Calculated properties

bare hexagonal La<sub>2</sub>O<sub>3</sub>(0001), etch step CH2F2(g) → CH2F (on 1 La and 1 O) + F (on 3 La), with the surface's La-O formed (CH2F2 breaking its C-F bond), 1.20 nm² surface cell by r²SCAN+rVV10 (remark: not checked against measurements; a lower path may exist) -> activation barrier relative to the adsorbed reactants 2.07 eV, energy of the transition state with respect to the infinitely separated reactants 1.63 eV, reverse activation barrier 3.59 eV, largest energy rise from any state to a later one on the reaction profile (overall barrier) 2.07 eV
gaseous AlH3(PH3), name: trihydrido(phosphine)aluminium by binary-encounter-Bethe (BEB) theory on G0W0 levels//ωB97X-D3(BJ) (remark: not checked against measurements) -> total electron ionization cross section at 12 eV 0.609 Å², total electron ionization cross section at 15 eV 2.08 Å², total electron ionization cross section at 20 eV 4.77 Å², total electron ionization cross section at 30 eV 7.91 Å², total electron ionization cross section at 50 eV 9.65 Å², total electron ionization cross section at 70 eV 9.55 Å²
bare GaN(10-10), intact adsorbed MoF6, coverage 1.01 per nm² by r²SCAN on r²SCAN+rVV10 geometries -> vacuum-level shift upon adsorption (vs. the adsorbate-free surface) 0.96 eV
bare Cu(111), Al atom (bonded to 3 Cl, and to 3 Cu of the surface) of intact adsorbed Al2Cl6, coverage 1.14 per nm² by r²SCAN on r²SCAN+rVV10 geometries (remark: partly dissociated, with a bond stretched by over 18%; at best metastable, as a reacted form is lower) -> Bader charge on Al in the ground state 1.97 e, Bader atomic charge q(Al) in the core-hole final state, hole charge counted 1.50 e, core-hole-induced increase in the adsorbate's Bader electron count (overestimates CT) 1.22
bare W(100) following fluorine adsorption, 30.0 × 10¹⁴ cm⁻² F added, 0.80 nm² surface cell by rev-vdW-DF2//r²SCAN+rVV10 (remark: a rebuilt layer, which a real surface needn't reach; r2SCAN+rVV10 missed its lab check on level shifts; r2SCAN+rVV10's magnetism here may be an artefact) -> Φ 5.60 eV, work function change relative to the unmodified surface 1.03 eV
amorphous oxide with a metal composition of In:Ga:Zn = 2:3:1, In atom (bonded to 5 O at 2.07 to 2.33 Å), melt-quench model no. 4, without defects by r²SCAN with semicore states (remark: such values missed their lab check, which had only other elements; a learned potential made the glass) -> QCC C_Q for In-115 234 MHz
O vacancy near the Al<sub>2</sub>O<sub>3</sub>/As-terminated In<sub>0.5</sub>Ga<sub>0.5</sub>As(001) interface, 1.8 Å into amorphous Al<sub>2</sub>O<sub>3</sub> from interface 1, the upper As-terminated In<sub>0.5</sub>Ga<sub>0.5</sub>As(001) face against Al<sub>2</sub>O<sub>3</sub>, site bonded to 4 Al by HSE06 (remark: one site in one model; the carrier is trapped on other atoms nearby; this method missed its lab check) -> isotropic hyperfine coupling constant A<sub>iso</sub> of the 75As nucleus with the most spin density, charge state +1 139.9 MHz
the reaction WCl6* → WCl5* + Cl* on Si-terminated tetragonal WSi2(112) precovered with 4.8 CH3 per nm², 1.24 nm² cell by rev-vdW-DF2 (remark: this method missed its lab check on clean surfaces' barriers; the barrier may be too high, as the path starts above the reactants' lowest state; the layer rearranges into a higher form than its reference, and a lower one may exist; it binds differently on the clean surface) -> ΔΔE_TS (covered − clean, each vs. gas phase) 1.99 eV
a-In-Zn-O (cation ratio In:Zn = 5:1), O atom (bonded to 4 In; 2.80 Å from the defect) at interstitial H (charge -1; as H on metal; nearest metals In at 1.8 Å, In at 2.2 Å, In at 2.8 Å, In at 3.0 Å and In at 3.3 Å) by r2SCAN (remark: such values missed their lab check; a learned potential made the glass; the structure isn't a minimum in HSE06; usually not the lowest form at this charge) -> oxygen-17 quadrupolar coupling C_Q -1.92 MHz, asymmetry parameter η of the electric field gradient tensor 0.35
bare monoclinic HfO2(-111), C atom (bonded to O and W, and to O of the surface) of intact adsorbed W(CO)6, coverage 0.76 per nm² by r²SCAN+rVV10 -> C–O bond length 1.27 Å, C–W bond length 2.20 Å, interatomic distance of the C-O bond (adsorbate to substrate) 1.33 Å, vertical offset Δz from the highest non-H atom of the pre-adsorption surface 1.2 Å
bilayer of GaSe-type Ga2SSe (Se-Ga-Ga-S from the bottom) on GaSe in AbbA CbbC stacking, site order bottom to top, uppercase = anion, coherently strained layers by optB86b-vdW (remark: not checked against measurements) -> absolute VBM position (referenced to the vacuum above) -5.945 eV, conduction band minimum relative to the top vacuum level -4.395 eV
clean 2-layer Ge/Si(001)-2×1, reaction SiH4(g) → SiH3* + H* (dissociative adsorption) at the two atoms of one dimer (bare Ge and bare Ge), 2.36 nm² surface cell by transition-state theory on r²SCAN+rVV10 (remark: this method missed its lab check on barriers) -> log10 of the surface reaction rate constant in s⁻¹, starting from the adsorbed state, at 400 °C 7.0, log10 of the surface reaction rate constant in s⁻¹, starting from the adsorbed state, at 600 °C 8.1
hydroxylated α-cristobalite SiO<sub>2</sub>(101) (single silanols, 4.9 OH/nm²), C atom (in C8H19HfN2O2; bonded to 3 H and N; one of 2 alike) of the adsorbed product of the step O-Hf(NEtMe)3* + AcOH → O-Hf(NEtMe)2(OAc)* + HNEtMe (earlier: Hf(NEtMe)4 binds at O-H and loses NEtMe as HNEtMe), surface concentration Γ = 0.61 nm⁻² by HSE06 ΔSCF on r²SCAN+rVV10 geometries (remark: its lab check passed, but had no case like this; the product may have lower forms) -> C 1s BE (vs. E<sub>vac</sub> of the adsorbate-free surface, one-point calibration to experiment) 290.58 eV
cubic ordered InAs<sub>0.25</sub>P<sub>0.75</sub> in P-43m, interstitial Fe atom (Fe<sub>i</sub>), ordered compound, μ<sub>i</sub> set to the pure elements by r²SCAN+rVV10 with HSE06 band edges (remark: a lower state may be missing; not checked against measurements) -> defect formation energy E^f for a mid-gap Fermi level 1.80 eV, favoured charge state with the Fermi energy at the middle of the band gap 1 e
hydroxylated monoclinic ZrO<sub>2</sub>(-111) slab carrying 4.5 bridging OH groups per square nanometer, band of the Hf-O stretch of O bonded to Hf and three Zr (mixed with the Zr-O stretch of O bonded to Hf and three Zr; Zr-O stretch of O bonded to Hf and Zr; one mode per cell) at the reacting site before the step O-HfCl3* + H2O → O-HfCl2(OH)* + HCl (earlier: HfCl4 binds at O-H and loses Cl as HCl), cell area 1.3 nm² by r²SCAN+rVV10 -> average bond length for the stretching mode 2.097 Å, axial component of the bond's Cartesian interatomic force constant 6.2 eV/Å²
F-43m CdTe containing 2.3×10²⁰ cm⁻³ of N_Te defects (1.56% of Te sites), periodically arranged neutral impurities, cell dimensions from r2SCAN+rVV10 for the undoped crystal, no spin-orbit interaction by TASK on r²SCAN geometries (remark: the same calculation in HSE06 missed its lab check) -> calculated doping-induced band gap change between the host-like band edges -0.152 eV